DFT results

1. wurtzite Al₀.₆₇Sc₀.₃₃N(0001) film sandwiched between two W(110) electrodes under short-circuit boundary conditions, 8 cation planes thick, ordered alloy with zigzag chains of the rarer cation, bcc W strained to fit the film, abrupt single-domain model, polarized from bottom to top, with one N moved from the film's outermost layer into the electrode at the bottom interface, one per 83 Å², neutral cell: PBEsol with a finer k-mesh on r2SCAN+rVV10 geometries (remark: not checked against measurements) ΔE for N transfer (film → electrode) 1.67 eV
2. wurtzite-type Al₀.₆₇Sc₀.₃₃N(0001) capacitor with Ta-terminated TaN(111) electrodes at zero bias, 8 cation planes thick, ordered alloy with zigzag chains of the rarer cation, rock-salt TaN strained to fit the film, abrupt single-domain model, polarized from bottom to top, with one N moved from the film's outermost layer into the electrode at the top interface, one per 55 Å², neutral cell: r2SCAN+rVV10 (remark: not checked against measurements; the electrode is strained by up to 5.4%; an electrode reconstructed; the defect may be spread over several sites) ΔE for N transfer (film → electrode) 1.93 eV, electron donation from the defect to the bottom electrode (BE) atoms by Bader partitioning -0.47, Bader electron transfer from the defect to the top electrode atoms 0.13, q_Bader of the moved N -1.62 e, depth of the moved N beyond the electrode's interfacial metal plane 2.22 angstrom
3. wurtzite AlN(0001) capacitor with shorted RuAl(110) electrodes, 8 cation planes thick, CsCl-type RuAl strained to fit the film, abrupt single-domain model, polarized from bottom to top, with one N moved from the film's outermost layer into the electrode at the bottom interface, one per 83 Å², neutral cell: PBEsol with a finer k-mesh on r2SCAN+rVV10 geometries (remark: not checked against measurements; the electrode is strained by up to 6.2%) ΔE for N transfer (film → electrode) 1.86 eV
4. wurtzite-type AlN(0001) capacitor with O-terminated RuO₂(101) electrodes at zero bias, 8 cation planes thick, rutile RuO2 strained to fit the film, single domain, polarized from bottom to top, with one N moved from the film's outermost layer into the electrode at the bottom interface, one per 50 Å², neutral cell: r2SCAN+rVV10 (remark: not checked against measurements; an electrode reconstructed; the vacancy moved or changed its form; the defect may be spread over several sites) ΔE for N transfer (film → electrode) -1.24 eV, electron donation from the defect to the bottom electrode (BE) atoms by Bader partitioning -0.36, Bader electron transfer from the defect to the top electrode atoms -0.03, q_Bader of the moved N -0.73 e, depth of the moved N beyond the electrode's interfacial metal plane 0.86 angstrom